Calculated properties

- CaLu2O4 (space group Pnma, #62), Mg interstitial (Mg_i): r²SCAN binding energy of a single interstitial Mg atom -4.96 eV, intercalation voltage for one added Mg atom -2.48 V, V(host + one Mg atom) − V(host) 11.0 Å3, M_tot(host cell + one Mg atom) − M_tot(host cell) 2 Bohr magnetons
- ScMoO4 (space group P-1, #2): PBE0 electronic band gap at the PBE0 level 2.66 eV
- RhSbTe (space group P213), (210) surface: r2SCAN+rVV10 surface energy γ 1.37 J/m²
- MgIn2N2 (space group R-3m, #166): HSE06 volume 14.5 Å³ per atom